Computed values

* H interstitial in amorphous In-Ga-Zn-O (In:Ga:Zn = 10:1:1), 177-atom model no. 1: HISS (remark: a learned potential made the glass; the activation energy is too high, to judge by measurements; the highest saddle's energy is only estimated) activation energy for long-range migration out of the deepest trap site, charge +1 1.88 eV
* interstitial H in amorphous InGaZnO4 of low density (4.75 g/cm³), 168-atom sample no. 2: DFT-HSE06 (remark: a learned potential made the glass; the activation energy is too high, to judge by measurements) activation energy for long-range migration out of the deepest trap site, charge +1 1.77 eV
* H_i defect in amorphous In-Zn oxide, cation ratio In:Zn = 1:1, 162-atom model no. 1: DFT-HSE06 (remark: a learned potential made the glass; the activation energy is too high, to judge by measurements) activation energy for long-range migration out of the deepest trap site, charge +1 1.20 eV
* H_i defect in amorphous In-Ga oxide, cation ratio In:Ga = 2:1, sample average: HSE06 (relaxed in HSE06) (remark: a learned potential made the glass; the activation energy is too high, to judge by measurements) activation energy for long-range migration out of the deepest trap site, charge +1 1.36 eV
* V_O in amorphous In-Ga-O (In:Ga = 3:1 at. ratio), 180-atom model no. 7: HSE06 (relaxed in HSE06) (remark: a learned potential made the glass; not checked against measurements) activation energy for long-range migration out of the deepest trap site, charge +2 1.54 eV
* interstitial H in amorphous In-Ga-Zn oxide (In:Ga:Zn = 4:1:1), 174-atom sample no. 1: DFT-HSE06 (remark: a learned potential made the glass; the activation energy is too high, to judge by measurements) activation energy for long-range migration out of the deepest trap site, charge +1 1.69 eV
* vacant O site in amorphous In–Ga–Zn oxide (In:Ga:Zn = 1:3:2), 168-atom model no. 1: DD-PBE0 (remark: a learned potential made the glass; not checked against measurements; corrected for the glass's own relaxation) activation energy for long-range migration out of the deepest trap site, charge +2 1.76 eV
* an O vacancy in amorphous In-Ga oxide (In:Ga = 1:5), mean over samples: HSE06 (relaxed in HSE06) (remark: a learned potential made the glass; not checked against measurements) activation energy for long-range migration out of the deepest trap site, charge +2 1.57 eV
* an O vacancy in amorphous In-Ga-Zn oxide (In:Ga:Zn = 1:2:1), 171-atom sample no. 6: HSE06 (relaxed in HSE06) (remark: a learned potential made the glass; not checked against measurements) activation energy for long-range migration out of the deepest trap site, charge +2 1.44 eV
* vacant O site in amorphous In–Ga–Zn oxide (In:Ga:Zn = 1:3:6), 154-atom model no. 2: HSE06 (relaxed in HSE06) (remark: a learned potential made the glass; not checked against measurements; corrected for the glass's own relaxation) activation energy for long-range migration out of the deepest trap site, charge +2 1.94 eV
* V_O in amorphous Ga-Zn-O (Ga:Zn = 1:1 at. ratio), 162-atom model no. 6: HISS (remark: a learned potential made the glass; not checked against measurements) activation energy for long-range migration out of the deepest trap site, charge +2 1.67 eV
* H interstitial in amorphous In-Ga-Zn-O (In:Ga:Zn = 3:1:2), 168-atom model no. 4: HISS (remark: a learned potential made the glass; the activation energy is too high, to judge by measurements) activation energy for long-range migration out of the deepest trap site, charge +1 1.27 eV
* H interstitial in amorphous In-Ga-Zn-O (In:Ga:Zn = 2:3:1), 174-atom model no. 5: DD-PBE0 (remark: a learned potential made the glass; the activation energy is too high, to judge by measurements) activation energy for long-range migration out of the deepest trap site, charge +1 1.58 eV
* an O vacancy in amorphous In-Ga oxide (In:Ga = 1:2), 180-atom sample no. 7: DD-PBE0 (remark: a learned potential made the glass; not checked against measurements) activation energy for long-range migration out of the deepest trap site, charge +2 2.18 eV
* H interstitial in amorphous In-Ga-Zn-O (In:Ga:Zn = 1:1:2), 162-atom model no. 8: HISS (remark: a learned potential made the glass; the activation energy is too high, to judge by measurements) activation energy for long-range migration out of the deepest trap site, charge +1 1.22 eV
* H interstitial in amorphous In-Ga-Zn-O (In:Ga:Zn = 2:1:3), 162-atom model no. 4: HISS (remark: a learned potential made the glass; the activation energy is too high, to judge by measurements; the highest saddle's energy is only estimated) activation energy for long-range migration out of the deepest trap site, charge +1 1.43 eV